Relaxed structures from a DFT study of interstitial H near the interface of SiO2 on the polar faces of Al0.25Ga0.75N

They can include metastable forms and reference structures, such as a clean host or a free molecule. Learned potentials proposed many of the starting structures, and made any amorphous part.

A periodic cell (Al40Ga118H13N150O146Si66, net moment 1 μB), relaxed in HSE06:
533
Lattice="11.0371 11.4701 0 -11.9201 11.4701 0 0.8757 -0.6175 24.9292" pbc="T T T"
N 2.304 8.834 0.449
N -2.978 7.172 0.494
N -9.168 8.832 0.464
N -3.421 18.655 0.53
N -6.847 11.051 0.605
N 4.626 11.059 0.596
N -2.073 4.152 0.69
N 3.303 5.714 0.721
N 0.167 6.44 0.71
N -6.049 7.923 0.701
N 5.434 7.932 0.693
N -2.514 15.626 0.695
N 2.857 17.18 0.732
N -0.278 17.912 0.718
N -5.67 16.361 0.754
N 5.801 16.358 0.753
N -1.1 1.136 0.943
N 1.04 3.388 0.855
N -0.72 9.558 0.85
N -3.689 10.309 0.855
N 7.786 10.324 0.865
N -10.033 11.876 0.886
N 1.439 11.88 0.88
N -1.547 12.6 0.942
N -4.692 13.368 0.881
N 6.784 13.373 0.879
N 0.594 14.86 0.862
N -1.157 21.031 0.856
N -7.782 14.161 0.968
N 3.694 14.161 0.966
Ga -1.181 7.707 1.234
Ga -7.378 9.29 1.23
Ga 4.098 9.294 1.215
Ga -0.321 4.692 1.338
Ga -3.447 5.402 1.254
Ga 1.927 7.027 1.264
Ga -4.254 8.502 1.313
Ga 7.221 8.517 1.326
Al -10.419 10.058 1.294
Al 1.054 10.06 1.284
Ga -8.167 12.312 1.321
Ga 3.304 12.314 1.318
Ga -0.763 16.165 1.348
Ga -3.885 16.876 1.266
Ga 1.483 18.496 1.276
Ga -1.618 19.182 1.251
Ga -2.465 2.39 1.414
Ga 2.792 3.972 1.428
Al 5.026 6.172 1.377
Al -1.988 10.85 1.441
Al 9.494 10.855 1.441
Ga -5.119 11.548 1.359
Ga 6.351 11.555 1.359
Ga -2.907 13.861 1.413
Ga 2.347 15.439 1.436
Al 4.58 17.635 1.385
Al 0.599 1.651 1.468
Al 0.151 13.122 1.468
Ga -6.006 14.638 1.506
Ga 5.468 14.638 1.51
N -3.447 5.446 3.242
N 1.97 7.012 3.249
N -1.209 7.718 3.21
N -7.373 9.222 3.228
N 4.105 9.226 3.215
N 1.098 9.982 3.2
N -3.885 16.919 3.248
N -1.644 19.19 3.223
N 0.661 21.449 3.21
N 0.627 1.642 3.329
N -0.313 4.688 3.281
N 5.006 6.218 3.275
N -4.322 8.48 3.259
N 7.158 8.487 3.266
N -2.038 10.793 3.313
N 9.445 10.794 3.313
N -5.148 11.556 3.307
N 6.329 11.56 3.306
N -8.193 12.321 3.291
N 3.282 12.325 3.29
N 0.183 13.115 3.329
N -0.753 16.161 3.292
N 4.562 17.684 3.285
N 1.53 18.479 3.262
N 2.806 3.997 3.36
N -2.949 13.877 3.354
N 8.529 13.875 3.354
N -6.012 14.676 3.415
N 5.464 14.674 3.42
N 2.364 15.466 3.369
Ga 1.027 3.438 3.941
Ga -2.09 4.209 3.924
Al 3.261 5.749 3.901
Ga 0.161 6.478 3.864
Ga -2.97 7.217 3.89
Al -6.057 7.983 3.868
Al 5.421 7.988 3.861
Al 2.381 8.758 3.871
Ga -0.7 9.497 3.856
Ga -3.823 10.269 3.911
Ga 7.658 10.278 3.915
Ga -6.907 11.017 3.92
Ga 4.571 11.02 3.914
Ga -9.97 11.796 3.878
Ga 1.506 11.797 3.875
Ga -1.601 12.594 3.924
Ga 9.88 12.594 3.926
Ga -7.799 14.124 3.941
Ga 0.586 14.908 3.95
Ga -2.53 15.68 3.928
Al -5.602 16.446 3.919
Al 5.876 16.443 3.925
Al 2.818 17.217 3.915
Ga -0.278 17.95 3.881
Ga -3.408 18.692 3.894
Al 1.941 20.223 3.886
Ga -1.14 20.97 3.864
Ga -4.713 13.342 3.968
Ga 6.765 13.343 3.972
Ga 3.677 14.124 3.951
N 3.225 5.755 5.801
N 0.174 6.449 5.834
N -2.969 7.242 5.84
N -6.071 8.021 5.777
N 5.409 8.028 5.767
N 2.394 8.742 5.793
N -0.717 9.51 5.804
N -9.99 11.808 5.825
N 1.488 11.812 5.823
N -5.601 16.442 5.811
N 5.876 16.44 5.82
N 2.786 17.223 5.818
N -3.402 18.715 5.841
N 1.955 20.202 5.811
N -1.155 20.98 5.809
N 0.986 3.445 5.868
N -2.045 4.214 5.87
N -3.869 10.305 5.865
N 7.616 10.313 5.868
N -6.891 11.004 5.885
N 4.591 11.011 5.877
N -1.613 12.585 5.858
N 9.868 12.583 5.859
N -4.737 13.309 5.901
N 6.741 13.31 5.906
N -7.813 14.115 5.877
N 3.665 14.119 5.89
N 0.546 14.917 5.879
N -2.485 15.686 5.872
N -0.261 17.92 5.854
Ga 2.773 3.954 6.439
Al -0.303 4.696 6.446
Al 1.915 6.984 6.395
Ga -1.188 7.736 6.439
Al -7.344 9.248 6.443
Al 4.133 9.256 6.428
Ga 1.044 10.029 6.436
Ga -2.064 10.784 6.428
Ga 9.422 10.782 6.44
Al 1.479 18.447 6.425
Ga 0.604 21.495 6.441
Ga 0.604 1.626 6.457
Ga -3.407 5.46 6.514
Ga 5.004 6.249 6.487
Ga -4.313 8.504 6.49
Ga 7.171 8.509 6.481
Al -5.164 11.557 6.474
Al 6.315 11.557 6.481
Ga -8.228 12.312 6.473
Ga 3.253 12.31 6.474
Ga 0.161 13.096 6.459
Ga -2.949 13.871 6.453
Ga 8.532 13.868 6.453
Ga -6.034 14.657 6.481
Ga 5.447 14.656 6.492
Ga 2.332 15.426 6.459
Al -0.746 16.167 6.456
Ga -3.848 16.935 6.51
Ga 4.564 17.714 6.503
Ga -1.625 19.21 6.456
N -0.305 4.667 8.331
N 1.905 6.972 8.287
N 4.16 9.234 8.333
N -0.752 16.137 8.341
N 1.479 18.425 8.33
N 0.628 1.583 8.398
N 2.8 3.907 8.368
N -1.228 7.759 8.382
N 7.135 8.484 8.437
N -7.313 9.221 8.355
N 1.039 10.092 8.407
N -2.072 10.776 8.361
N 9.425 10.77 8.374
N -5.177 11.578 8.367
N 6.303 11.577 8.376
N -8.264 12.351 8.436
N 3.219 12.352 8.434
N 0.184 13.057 8.401
N -2.961 13.862 8.371
N 8.523 13.857 8.371
N -6.072 14.697 8.433
N 5.411 14.695 8.447
N 2.358 15.384 8.396
N -1.655 19.233 8.401
N 0.606 21.549 8.405
N -3.456 5.437 8.466
N 5.047 6.248 8.469
N -4.361 8.478 8.454
N -3.896 16.916 8.458
N 4.611 17.71 8.498
Ga 0.106 6.466 8.922
Ga 2.372 8.757 8.882
Al 3.666 14.144 8.945
Al -7.814 14.152 8.938
Ga -0.337 17.93 8.941
Ga 1.929 20.226 8.906
Ga 1.027 3.393 9.027
Ga -2.071 4.164 9.016
Ga 3.249 5.687 8.982
Ga -0.752 9.529 9.016
Ga -3.845 10.282 8.989
Ga 7.644 10.283 8.992
Ga -6.925 11.026 8.999
Ga 4.551 11.025 9.021
Al -10 11.83 8.994
Al 1.489 11.847 8.996
Ga -1.634 12.575 8.955
Ga 9.851 12.573 8.962
Ga -4.731 13.382 9.016
Ga 6.757 13.377 9.024
Ga 0.575 14.865 9.035
Ga -2.524 15.641 9.021
Ga 2.828 17.148 9.032
Ga -2.986 7.232 9.097
Al -6.069 8.002 9.149
Al 5.419 8.017 9.111
Al -5.613 16.424 9.122
Al 5.871 16.416 9.142
Ga -3.422 18.707 9.098
Ga -1.169 21.001 9.056
N 0.129 6.502 10.844
N 2.329 8.704 10.826
N -7.846 14.178 10.792
N 3.632 14.179 10.79
N 1.9 20.157 10.846
N -2.05 4.105 10.928
N 3.142 5.709 10.925
N -3.823 10.292 10.905
N 7.684 10.304 10.908
N -9.984 11.833 10.937
N -1.647 12.589 10.857
N 9.844 12.589 10.864
N -2.504 15.582 10.936
N -0.297 17.954 10.867
N 0.987 3.306 10.974
N -2.974 7.236 11.037
N -0.73 9.57 11.008
N -6.973 11.008 10.994
N 4.508 11.006 11.018
N 1.503 11.853 10.951
N -4.683 13.379 10.957
N 6.81 13.383 10.968
N 0.534 14.781 10.982
N 2.753 17.186 11.017
N -3.396 18.711 11.041
N -6.155 8.075 11.137
N 5.359 8.126 11.05
N -5.605 16.395 11.067
N 5.868 16.395 11.105
N -1.128 21.039 11.056
Al 1.854 6.958 11.166
Al 1.425 18.418 11.164
Ga -8.193 12.423 11.329
Ga 1.078 10.039 11.354
Ga 3.318 12.433 11.413
Al 0.53 1.543 11.526
Ga -0.283 4.679 11.51
Ga -2.092 10.84 11.517
Ga 9.416 10.839 11.532
Ga -5.159 11.592 11.512
Ga 6.331 11.584 11.517
Al 0.074 13.013 11.534
Al -2.923 13.84 11.536
Ga -0.743 16.143 11.53
Ga 0.688 21.503 11.499
Ga 2.741 3.911 11.648
Al 8.576 13.839 11.553
Ga 5.377 14.545 11.597
Ga -6.102 14.569 11.597
Ga -3.32 5.402 11.677
Ga -1.18 7.733 11.715
Ga -4.283 8.541 11.676
Ga 7.203 8.552 11.656
Al -7.554 9.323 11.673
Al 3.942 9.284 11.68
Ga 2.294 15.353 11.655
Ga -3.782 16.88 11.67
Ga -1.609 19.202 11.736
Ga 4.928 6.251 11.758
Ga 4.526 17.683 11.798
O 0.262 0.946 13.143
O -8.726 9.673 13.133
O -0.227 12.417 13.145
O 4.713 13.522 13.07
O -6.695 13.65 13.121
H 2.818 3.883 13.18
O -0.054 5.175 13.239
H -0.966 7.883 13.23
O 2.913 9.422 13.186
O -2.617 13.618 13.228
O 8.915 13.627 13.243
H 2.342 15.249 13.18
O -5.038 11.367 13.277
O 6.519 11.424 13.284
O -0.613 16.622 13.268
H -1.395 19.322 13.256
O -2.731 5.267 13.382
O -3.963 8.917 13.443
O 7.534 8.942 13.428
O -3.297 16.753 13.421
O 4.54 17.542 13.624
O -2.428 11.055 13.69
O 9.108 11.066 13.721
Si -1.638 12.557 13.927
Si 9.901 12.575 13.946
Si -4.005 10.41 14.023
Si 7.522 10.432 14.023
Si -1.341 5.256 14.191
Si -1.896 16.701 14.222
O 5.442 6.047 14.46
H 6.367 6.06 14.733
Si -8.454 9.26 14.726
Si -6.638 13.824 14.724
Si 4.846 13.801 14.67
O 2.859 19.154 14.743
Si 3.151 9.274 14.802
O 5.988 14.974 14.791
O -7.1 10.054 15.025
O 4.357 10.302 15.007
O -5.451 14.903 15.027
Si 3.734 17.812 14.991
O 3.614 7.778 15.117
O -1.212 4.026 15.229
O -1.339 6.564 15.184
O 3.351 14.171 15.176
O -8.115 14.278 15.216
O -1.87 17.994 15.24
O -1.766 15.462 15.256
O 2.601 16.673 15.254
O -0.742 1.496 15.466
O 3.123 5.319 15.544
O -1.287 12.926 15.459
Si 4.314 6.421 15.571
O -4.545 10.496 15.555
O 6.972 10.496 15.552
O -6.301 12.503 15.58
O 5.349 12.609 15.632
O 0.746 14.687 15.628
O 1.259 3.306 15.837
O -9.632 9.527 15.813
O 1.891 9.541 15.803
Si 2.279 15.192 15.819
O -3.666 5.591 15.924
Si -6.081 10.946 15.896
Si 5.465 11.029 15.909
Si -0.321 2.978 16.038
Si 2.801 3.789 16
Si -0.812 14.404 15.989
Si 6.748 15.551 16.101
O -4.183 17.059 16.066
O -6.372 6.528 16.345
Si -2.478 6.67 16.307
Si -4.746 15.521 16.329
Si -2.948 18.108 16.417
O -2.807 8.26 16.539
O 8.627 8.22 16.639
O -0.546 9.673 16.672
O 7.772 14.475 16.741
O -1.018 21.086 16.736
O -3.679 14.491 16.943
O 5.054 6.618 17.015
Si 0.99 9.404 17.155
O 5.57 15.71 17.205
Si 0.533 20.849 17.186
Si -1.986 9.386 17.379
Si 9.458 9.362 17.448
O -6.497 10.633 17.418
O 5.048 10.64 17.411
O 2.518 15.227 17.397
O -5.896 15.701 17.451
O -0.8 3.046 17.595
O 3.164 3.743 17.558
O -1.159 14.475 17.582
O -2.881 10.71 17.684
O 8.592 10.707 17.724
Si 5.196 17.205 17.689
O -1.967 6.18 17.764
O 1.096 7.951 17.921
O -2.399 17.602 17.851
O 0.676 19.415 17.976
Si -2.353 2.952 18.09
Si 5.685 5.643 18.164
O -10.021 10.54 18.228
O 1.458 10.547 18.23
Si -2.663 14.386 18.206
O -4.522 6.268 18.523
Si 2.706 16.058 18.745
O 3.973 17.069 18.721
Si 3.15 4.543 18.946
O 1.908 5.573 18.936
Si -3.006 5.768 18.936
O -1.569 8.888 18.866
O 8.502 13.049 18.902
O -4.862 17.6 18.89
O -2.078 20.33 18.94
Si 4.99 11.047 18.967
Si -6.498 11.09 18.964
Si -3.401 11.489 19.03
O -2.846 12.995 18.975
O 1.41 17 18.977
O -2.848 4.156 19.071
Si 8.058 11.514 19.051
O 4.064 12.369 19.143
Si -3.301 17.162 19.124
O 4.513 5.386 19.23
O -4.98 11.519 19.249
O -7.426 12.413 19.16
Si 1.421 7.077 19.27
O 6.491 11.465 19.318
O -3.06 15.564 19.256
Si 1.053 18.537 19.313
O 4.483 9.745 19.812
O -6.985 9.806 19.849
Si -10.229 11.011 19.775
Si 1.259 11.097 19.753
O 2.961 14.896 19.821
O 3.13 3.352 20.006
O 2.645 7.823 20.01
O 1.669 12.644 19.972
O 2.365 19.214 19.969
O 2.122 1.052 20.09
Si 3.149 13.323 20.096
Si -1.486 9.808 20.204
Si 9.964 9.818 20.248
O 11.185 10.848 20.155
O -0.275 10.866 20.171
Si -8.369 13.28 20.176
O -2.525 6.479 20.3
O 0.149 6.851 20.274
O -2.812 10.703 20.32
O 8.681 10.774 20.356
O -2.785 17.904 20.442
O -0.161 18.421 20.403
Si -8.14 9.071 20.722
Si 3.294 9.117 20.724
O -9.387 10.09 20.79
O 2.158 10.263 20.802
Si -1.238 7.097 21.065
Si -1.552 18.618 21.189
O -1.347 8.689 21.338
O -1.779 20.202 21.408
O -7.537 13.362 21.55
O 3.893 13.362 21.524
O -6.098 11.218 22.13
O 5.346 11.219 22.115
O 3.65 8.667 22.25
O -7.797 8.652 22.259
O -1.352 6.445 22.577
Si -6.637 12.627 22.64
Si 4.804 12.633 22.615
O -1.677 17.983 22.71
O 5.38 4.194 23.236
O -5.301 8.625 23.18
O 6.169 8.635 23.167
O 4.927 15.674 23.236
O 0.018 4.273 23.301
O 2.782 4.714 23.344
O 1.573 7.31 23.254
O -0.407 15.718 23.301
O 1.156 18.774 23.262
O -1.254 1.917 23.387
O -2.687 4.094 23.392
O -4.06 6.251 23.41
O -5.452 13.414 23.415
O -1.718 13.382 23.401
O 5.996 13.414 23.388
O -3.113 15.584 23.388
O 2.328 16.174 23.359
O -4.472 17.734 23.412
O 1.571 0.865 23.523
O 4.717 6.608 23.547
Ga 6.03 10.37 23.539
O 1.111 12.346 23.523
O -2.719 8.325 23.568
O 8.741 8.338 23.592
Si 2.708 8.383 23.558
O -1.128 10.344 23.646
Ga -5.438 10.357 23.555
O -3.698 10.9 23.598
O 7.771 10.91 23.596
O 4.251 18.082 23.564
Si 2.293 19.843 23.566
Ga 1.213 5.567 23.685
Si -2.504 6.74 23.682
O -9.434 9.858 23.686
O 2.016 9.865 23.687
O 10.346 10.354 23.664
Ga -4.874 15.198 23.737
Ga 6.587 15.188 23.733
Ga 0.761 17.037 23.693
Si -2.923 18.231 23.726
Si -1.256 3.459 23.804
Si 4.232 5.08 23.848
Si 6.186 7.236 23.845
O -7.767 12.116 23.767
O 3.689 12.127 23.756
Si -1.694 14.928 23.808
Ga -0.177 0.596 23.894
Si -5.31 7.226 23.856
Ga -0.634 12.06 23.891
Si 3.776 16.547 23.86
Si -2.598 9.846 24.018
Si 8.872 9.863 24.029
Si -9.18 11.406 24.06
Si 2.281 11.415 24.053
H 1.943 2.746 24.762
H 0.099 9.043 24.761
H -3.857 12.722 24.787
H 7.62 12.725 24.785
H 1.496 14.225 24.768
H -0.334 20.508 24.766
H -6.809 13.584 24.886
H 4.665 13.584 24.883
